Calculated properties

LiTa3O8 (P21/c), neutral Li vacancy, Li-rich / r2SCAN meta-GGA / formation enthalpy 5.9 eV
SnTe₂ (0 0 1) surface (Pbca, no. 61), Te-terminated, with Sn beneath / r2SCAN+rVV10 / E_surf 0.2 J m-2
YBi(PO4)2 (I-4m2), O vacancy, site 8i at 0.32 0 0.1 / DD-RSH-CAM (remark: further charges may be stable) / trap level Et − Ev (0/+2) 4.09 eV / trap depth Ec − Et (0/+2) 3.57 eV / trap level Et − Ev (-1/0) 5.80 eV / trap depth Ec − Et (-1/0) 1.86 eV / trap level Et − Ev (-2/-1) 6.21 eV / trap depth Ec − Et (-2/-1) 1.45 eV
alpha-Zn₂V₂O₇, O vacancy defect, frac. coords [0.22, 0.42, 0.11], Wyckoff symbol 8f / HSE06 hybrid DFT (remark: further charges may be stable) / trap level Et − Ev (+1/+2) 2.28 eV / trap depth Ec − Et (+1/+2) 1.76 eV
SrCaSi (Pnma, no. 62), Sr vacancy defect, defect formation energy minimized over growth conditions / r2SCAN with HSE06 band edges (remark: further charges may be stable) / formation energy with the Fermi level at midgap 2.00 eV
Li₄Ca₂MgSi₂N₆ (C2/m, no. 12), C substitutional on N, site multiplicity 4, Wyckoff letter i, coordinates 0.38, 0, 0.69 / HSE06 hybrid DFT / trap level Et − Ev (0/+1) 0.32 eV / trap depth Ec − Et (0/+1) 4.27 eV / trap level Et − Ev (-1/0) 1.47 eV / trap depth Ec − Et (-1/0) 3.12 eV
AgBO₂ (Cc, no. 9), Cl substitutional on O, lattice site 4a (0.26 0.14 0.73), host decomposition products as atomic reservoirs / r2SCAN with HSE06 band edges / formation energy at the VBM for charge state +1 2.25 eV / formation energy at the VBM for charge state -1 4.72 eV
BaCu₂Si (101̄1) surface (R3̄m, no. 166), Si-terminated, with Cu beneath / r2SCAN meta-GGA / electron work function 3.7 eV
CdZnSeS (112̄0) surface (P3m1, no. 156), CdZnSeS-terminated, with CdZnSeS beneath, from the bulk band edges / HSE06 hybrid DFT / E_vac − E_CBM 4.2 eV
In₂GaAs₃ (0 0 1) surface (I4̄m2, no. 119), terminated by half a layer of Ga, with As beneath, from the bulk band edges / r2SCAN+rVV10 / E_vac − E_VBM 5.0 eV
SmCrB₄ (0 1 0) surface (Pbam, no. 55), terminated by 2 B, with Sm beneath / r2SCAN meta-GGA / electron work function 3.9 eV
Ca2ZnSi3 (Fmmm), (010) surface, ending in half a plane of Ca over ZnSi3 / r2SCAN meta-GGA / isotropic surface stress f (tensile positive) 0.4 N/m